{"formula": "tetragonal RbYS4", "sg": "#125", "xc": "r2SCAN with spin–orbit coupling", "band gap Eg including spin-orbit coupling (r2SCAN) [eV]": 1.39}